Computed values

Ta2MoS5Se, sheet by DFT (PBE) => formation enthalpy -0.96 eV atom⁻¹
CuAlMo2S8 (P2) by DFT (PBE) => formation enthalpy -0.38 eV atom⁻¹